| crystal | space group | system | functional | remark | result |
|---|---|---|---|---|---|
| titanium silicide (TiSi₂) | Cmcm, orthorhombic | Fe substituting for Ti | optB86b-vdW on r2SCAN geometries | not checked against measurements | solution energy (against bulk Fe and bulk Ti) 2.47 eV |
| tantalum nitride (Ta₄N₅) | I4/m, tetragonal | Be substituting for N, lowest-energy inequivalent site, rich limits bounded by the elemental phases or spontaneous vacancy formation, competing compounds not considered | r²SCAN | not checked against measurements | solution energy (Ta-rich, Be from bulk Be) 1.03 eV; solution energy (N-rich, Be from bulk Be) 2.59 eV |